DFT results

At the GGA-PBEsol level, a neutral O vacancy (next to 2 Ti) in Ba2TiNbO6 [P4/mmm] (30-atom cell) shows a DOS within ~0.4 eV of EF of 0.325 states/eV per atom.
At the r2SCAN+rVV10 level, Fe4InTi [F-43m] (remark: doubtful) shows a DOS within ~0.4 eV of EF of 0.765 states/eV per atom, a degree of spin polarisation around EF of -32.32 % and a max. atomic spin moment ms of 2.435 μB.
According to GGA-PBEsol, the (001) surface of AgInSn3 [C2/m] (5.8 Å film) (remark: doubtful) has a DOS within ~0.2 eV of EF of 0.420 states/eV per atom.
At the r²SCAN level, a neutral P monovacancy (4-fold site) in Ba3Cu4P4 [P-3m1] (33-atom cell) shows a DOS within ~0.4 eV of EF of 0.282 states/eV per atom.
According to HSE, AgCa2In [Fm-3m] has a DOS within ~0.2 eV of EF of 0.514 states/eV per atom and an average electron speed at the Fermi level of 7.793 10⁵ m/s.
At the r²SCAN level, Ir5Rh4 [I4/mmm] shows a DOS within ~0.2 eV of EF of 0.961 states/eV per atom.
At the HSE level, the (11-20) surface of Ag2Ca4GaZn [R-3m] (5.1 Å film) shows a calculated bandgap energy of 0.00 eV.
According to HSE06+D3, CuC2NH2Br [P-1] has a calculated smallest valence-to-conduction band gap at the same k-point of 2.473 eV.
According to optB88-vdW, a La dopant on a Lu site in CLu3Tl [Pm-3m] (1 in 24) has a DOS within ~0.4 eV of EF of 0.301 states/eV per atom.
At the rev-vdW-DF2 level, the (001) surface of La2Pd2Pt [Immm] (12.1 Å film) shows a DOS within ~0.2 eV of EF of 0.684 states/eV per atom.
According to r2SCAN+rVV10, rhombohedral Al8Mn5 has a DOS within ~0.4 eV of EF of 0.479 states/eV per atom, a degree of spin polarisation around EF of -24.71 % and a max. atomic spin moment ms of 3.375 μB.
At the r²SCAN level, neutral N at an interstitial site in Ca3Cu4 [R-3] (28-atom cell) shows a DOS within ~0.4 eV of EF of 0.425 states/eV per atom.